First-principles data

At the r2SCAN with spin–orbit coupling level, electrons in La3Au3Bi4 (I-43d) (remark: The undoped crystal's own electrons and holes change the coefficient by 10 μV/K or more up to 10¹⁹ per cm³ at 600 K and up to 10²⁰ at 900 K, and the second set's often at heavier doping and lower temperature too. Those values hang on the gap, and on giving electrons and holes the same relaxation time. r2SCAN usually makes a gap too narrow. HSE06 gives these bands a gap of 0.49 eV) shows a S (300 K, doping 1e+18 cm⁻³) of -462 uV/K, a S (300 K, doping 1e+19 cm⁻³) of -270 uV/K, a S (300 K, doping 1e+20 cm⁻³) of -115 uV/K and a S (300 K, doping 1e+21 cm⁻³) of -47 uV/K.